First-principles data

| Compound | Space group | Case | Theory | Cathodic limit vs. Zn [V] | Gravimetric zinc storage capacity in the initial reduction step [mAh/g] | Oxidation potential vs. Zn metal [V] | First-step Zn extraction capacity [mAh/g] |
|---|---|---|---|---|---|---|---|
| Ti$_{3}$PdZn$_{2}$ | Pmmm, orthorhombic | metal: Zn | r2SCAN | 0.18 | 141 | 0.18 | 141 |